Calculated properties

ZnTi2N2 (P4mm, no. 99)
functional: PET-OMAD-S (machine-learned potential)
frequency of the lowest Γ-point optical mode (negative values denote imaginary frequencies): 54.74 cm⁻¹